{"compound": "BaSr4Y4", "space_group": "I4/mmm", "system": "on the lattice of BaSr4Ca4", "method": "HSE", "density of electronic states g(E) within roughly 0.2 eV on either side of the Fermi level [states/eV per atom]": 1.853}
{"compound": "monoclinic Sn2SiGe2", "space_group": "Cm", "method": "WC", "density of electronic states g(E) within roughly 0.2 eV on either side of the Fermi level [states/eV per atom]": 0.048}
{"compound": "orthorhombic InAu4", "space_group": "Imma", "method": "r²SCAN", "density of electronic states g(E) within roughly 0.2 eV on either side of the Fermi level [states/eV per atom]": 0.299}
{"compound": "tetragonal Sn2CoFeLa6", "space_group": "I4mm", "system": "-2% uniaxial strain parallel to [100]", "method": "r²SCAN", "density of electronic states g(E) within roughly 0.2 eV on either side of the Fermi level [states/eV per atom]": 0.586}
{"compound": "cubic Pt7Co", "space_group": "Fm-3m", "method": "HSE", "remark": "doubtful", "density of electronic states g(E) within roughly 0.2 eV on either side of the Fermi level [states/eV per atom]": 0.510, "G_H [GPa]": 100.1, "VRH Young's modulus [GPa]": 265.6, "elastic stiffness coefficient c11 [GPa]": 349.3, "elastic stiffness coefficient c12 [GPa]": 208.4, "elastic stiffness coefficient c44 [GPa]": 126.6}
{"compound": "PdNiSn2", "space_group": "P4mm", "system": "+1.5% biaxial strain in the (001) plane", "method": "HSE", "density of electronic states g(E) within roughly 0.2 eV on either side of the Fermi level [states/eV per atom]": 0.259, "mean carrier speed at the Fermi energy [10⁵ m/s]": 8.637}
{"compound": "WVTe4", "space_group": "Cmm2", "method": "r2SCAN+rVV10", "density of electronic states g(E) within roughly 0.2 eV on either side of the Fermi level [states/eV per atom]": 0.590}
{"compound": "FeNi2Au", "space_group": "R-3m", "method": "r²SCAN", "density of electronic states g(E) within roughly 0.2 eV on either side of the Fermi level [states/eV per atom]": 0.863, "mean carrier speed at the Fermi energy [10⁵ m/s]": 3.754, "spin polarization ratio near the Fermi energy [%]": -67.64, "highest spin moment of any atom [μB]": 3.108}